CaSnP₂O₈ (C2/m) was studied in PBEsol, where its shear modulus (Hill average) equals 49.27 GPa, its Young's modulus (Hill average) equals 120.5 GPa, its Poisson's ratio (Hill average) equals 0.223, its longitudinal speed of sound in a polycrystal equals 6.020 km/s and its transverse speed of sound in a polycrystal equals 3.594 km/s.
Sc₂GaP (Cmcm) was studied in MACE-MPA-0 (machine-learned potential), where its shear modulus (Hill average) equals 50.22 GPa, its Young's modulus (Hill average) equals 125.6 GPa, its Poisson's ratio (Hill average) equals 0.250, its longitudinal speed of sound in a polycrystal equals 6.118 km/s, its transverse speed of sound in a polycrystal equals 3.531 km/s and its elastic Debye temperature equals 432.6 K.
AgMnInTe3 (P1) was studied in PBEsol, where its shear modulus (Hill average) equals 12.53 GPa, its Young's modulus (Hill average) equals 34.28 GPa, its largest spin moment on one atom equals 4.130 μB, its Poisson's ratio (Hill average) equals 0.368, its longitudinal speed of sound in a polycrystal equals 3.217 km/s and its transverse speed of sound in a polycrystal equals 1.471 km/s.
Within PET-OMat-S (machine-learned potential), In₂AlGaTe₄ (Cm) is found to have a shear modulus (Hill average) of 9.84 GPa, a Young's modulus (Hill average) of 23.69 GPa, a highest zone-centre vibration of the computed cell of 320.9 cm⁻¹, an energy of mixing from InAlTe2 and InGaTe2 in the Cm structure of -0.242 meV/atom, a Poisson's ratio (Hill average) of 0.204 and a longitudinal speed of sound in a polycrystal of 2.245 km/s.
Mg₃ZnGe₂O₈ (R-3m) was studied in SevenNet-l3i5 (machine-learned potential), where its shear modulus (Hill average) equals 84.78 GPa, its Young's modulus (Hill average) equals 216.0 GPa, its highest zone-centre vibration of the computed cell equals 707.7 cm⁻¹, its energy of mixing from Mg2GeO4 and Zn2GeO4 in the Fd-3m structure equals -2.361 meV/atom, its Poisson's ratio (Hill average) equals 0.274 and its longitudinal speed of sound in a polycrystal equals 7.650 km/s.
Within PET-OMAD-S (machine-learned potential), YScCS (P-6m2) is found to have a shear modulus (Hill average) of 81.00 GPa, a Young's modulus (Hill average) of 196.7 GPa, an elastic constant C11 of 213.1 GPa, an elastic constant C12 of 63.81 GPa, an elastic constant C13 of 60.99 GPa and an elastic constant C33 of 236.2 GPa.
Within r2SCAN, calcium tungstate (P2/c) is found to have a shear modulus (Hill average) of 36.80 GPa, a Young's modulus (Hill average) of 96.34 GPa, a Poisson's ratio (Hill average) of 0.309, a longitudinal speed of sound in a polycrystal of 4.634 km/s and a transverse speed of sound in a polycrystal of 2.437 km/s. As measured, CaWO4 (I41/a) has a Young's modulus of 96 GPa. As measured, CaWO4 (tetragonal, I41/a) has a shear modulus of 37.18 GPa (295 K, Hill average of measured adiabatic single-crystal elastic constants), a Poisson's ratio of 0.31 (293 K, Hill average of measured adiabatic single-crystal elastic constants), a longitudinal speed of sound of 4.697 km/s (293 K, Hill average of measured adiabatic single-crystal elastic constants) and a transverse speed of sound of 2.472 km/s (293 K, Hill average of single-crystal elastic constants).
Within MACE-MPA-0 (machine-learned potential), InGaAl₂Sb₄ (C2/m) is found to have a shear modulus (Hill average) of 20.39 GPa, a Young's modulus (Hill average) of 53.35 GPa, a highest zone-centre vibration of the computed cell of 196.5 cm⁻¹, a Poisson's ratio (Hill average) of 0.308, a longitudinal speed of sound in a polycrystal of 3.503 km/s and a transverse speed of sound in a polycrystal of 1.844 km/s.
Ra₂Be₄As₃P (Amm2) was studied in PBEsol, where its shear modulus (Hill average) equals 45.97 GPa, its Young's modulus (Hill average) equals 111.5 GPa, its highest zone-centre vibration of the computed cell equals 526.0 cm⁻¹, its energy of mixing from RaBe2P2 and RaBe2As2 in the I4/mmm structure equals 1.839 meV/atom, its Poisson's ratio (Hill average) equals 0.212 and its longitudinal speed of sound in a polycrystal equals 4.455 km/s.
InAlS3 (R3c) was studied in PET-OMAD-S (machine-learned potential), where its shear modulus (Hill average) equals 38.96 GPa, its Young's modulus (Hill average) equals 101.5 GPa, its elastic constant C11 equals 149.3 GPa, its elastic constant C12 equals 69.78 GPa, its elastic constant C13 equals 51.82 GPa and its elastic constant C33 equals 132.1 GPa.
CsCaSbCl₆ (P312) was studied in PET-OMat-S (machine-learned potential), where its shear modulus (Hill average) equals 4.20 GPa, its Young's modulus (Hill average) equals 11.26 GPa, its elastic constant C11 equals 22.72 GPa, its elastic constant C12 equals 13.85 GPa, its elastic constant C13 equals 7.99 GPa and its elastic constant C33 equals 11.24 GPa.
Within r2SCAN, dreyerite (bismuth vanadate) is found to have a shear modulus (Hill average) of 37.67 GPa, a Young's modulus (Hill average) of 102.7 GPa, an elastic constant C11 of 208.8 GPa, an elastic constant C12 of 46.97 GPa, an elastic constant C13 of 90.94 GPa and an elastic constant C33 of 286.8 GPa.
Within SevenNet-l3i5 (machine-learned potential), ZnLaPt2Al2 (P-3m1) is found to have a shear modulus (Hill average) of 17.40 GPa, a Young's modulus (Hill average) of 49.50 GPa, an elastic constant C11 of 157.3 GPa, an elastic constant C12 of 117.1 GPa, an elastic constant C13 of 78.74 GPa and an elastic constant C33 of 120.0 GPa.
Sc₅GaN₆ (P2/m) was studied in MACE-MPA-0 (machine-learned potential), where its shear modulus (Hill average) equals 132.2 GPa, its Young's modulus (Hill average) equals 323.8 GPa, its Poisson's ratio (Hill average) equals 0.224, its longitudinal speed of sound in a polycrystal equals 8.925 km/s, its transverse speed of sound in a polycrystal equals 5.321 km/s and its elastic Debye temperature equals 783.4 K.
LaRh2B2O (I4/mmm) was studied in MACE-MPA-0 (machine-learned potential), where its shear modulus (Hill average) equals 80.14 GPa, its Young's modulus (Hill average) equals 211.1 GPa, its elastic constant C11 equals 292.6 GPa, its elastic constant C12 equals 177.8 GPa, its elastic constant C13 equals 129.3 GPa and its elastic constant C33 equals 282.7 GPa.
Within PET-MAD-S 1.6 (machine-learned potential), CaBr₂Cl₂ (P-1) is found to have a shear modulus (Hill average) of 6.67 GPa, a Young's modulus (Hill average) of 17.42 GPa, a highest zone-centre vibration of the computed cell of 300.1 cm⁻¹, an energy of mixing from CaCl4 and CaBr4 in the P-1 structure of -15.87 meV/atom, a Poisson's ratio (Hill average) of 0.305 and a longitudinal speed of sound in a polycrystal of 2.792 km/s.
Within MACE-MPA-0 (machine-learned potential), Li₂Ga₂STe₃ (C2) is found to have a shear modulus (Hill average) of 12.70 GPa, a Young's modulus (Hill average) of 33.14 GPa, a Poisson's ratio (Hill average) of 0.304, a longitudinal speed of sound in a polycrystal of 3.259 km/s, a transverse speed of sound in a polycrystal of 1.729 km/s and an elastic Debye temperature of 190.0 K.
TaNb₂V₂ (Cm) was studied in PET-MAD-S 1.6 (machine-learned potential), where its shear modulus (Hill average) equals 29.05 GPa, its Young's modulus (Hill average) equals 81.62 GPa, its highest zone-centre vibration of the computed cell equals 209.8 cm⁻¹, its energy of mixing from TaNb4 and TaV4 in the I4/m structure equals 29.39 meV/atom, its Poisson's ratio (Hill average) equals 0.405 and its longitudinal speed of sound in a polycrystal equals 4.382 km/s.
Rb2SeF4Br2 (I4/mmm) was studied in vdW-DF3-opt2, where its shear modulus (Hill average) equals 3.68 GPa, its Young's modulus (Hill average) equals 10.32 GPa, its elastic constant C11 equals 30.60 GPa, its elastic constant C12 equals 8.37 GPa and its elastic constant C13 equals 12.79 GPa.
ErWO4 (Cmmm) was studied in MACE-MPA-0 (machine-learned potential), where its shear modulus (Hill average) equals 76.01 GPa, its Young's modulus (Hill average) equals 199.3 GPa, its Poisson's ratio (Hill average) equals 0.311, its longitudinal speed of sound in a polycrystal equals 5.673 km/s, its transverse speed of sound in a polycrystal equals 2.972 km/s and its elastic Debye temperature equals 417.2 K.
Sr₄AsSe₂I (P2/m) was studied in B3LYP, where its shear modulus (Hill average) equals 22.35 GPa, its Young's modulus (Hill average) equals 55.10 GPa, its highest zone-centre vibration of the computed cell equals 162.5 cm⁻¹, its Poisson's ratio (Hill average) equals 0.233, its longitudinal speed of sound in a polycrystal equals 3.867 km/s and its transverse speed of sound in a polycrystal equals 2.283 km/s.
Within PET-MAD-S 1.6 (machine-learned potential), ordered K₂Se₀.₅S₂.₅ (Cm) is found to have a shear modulus (Hill average) of 11.45 GPa, a Young's modulus (Hill average) of 28.65 GPa, a Poisson's ratio (Hill average) of 0.252, a longitudinal speed of sound in a polycrystal of 3.813 km/s, a transverse speed of sound in a polycrystal of 2.196 km/s and an elastic Debye temperature of 240.0 K.
Within MACE-MPA-0 (machine-learned potential), LaIrNi (Imma) is found to have a shear modulus (Hill average) of 38.10 GPa, a Young's modulus (Hill average) of 104.5 GPa, a Poisson's ratio (Hill average) of 0.372, a longitudinal speed of sound in a polycrystal of 3.943 km/s, a transverse speed of sound in a polycrystal of 1.781 km/s and an elastic Debye temperature of 228.3 K.
Ag₂ScBSe₄ (I-4) was studied in MACE-MPA-0 (machine-learned potential), where its shear modulus (Hill average) equals 11.61 GPa, its Young's modulus (Hill average) equals 32.48 GPa, its elastic constant C11 equals 61.21 GPa, its elastic constant C12 equals 48.00 GPa, its elastic constant C13 equals 46.82 GPa and its elastic constant C33 equals 77.32 GPa.